First-principles data

Sc7Cl12 [R3], (10-10)-oriented surface, terminated by Cl over Cl, Cl (out of ScCl), Sc, Cl, Sc, Cl, Cl, Sc and Sc, from the bulk band edges
functional: HSE
ionisation energy: 4.6 eV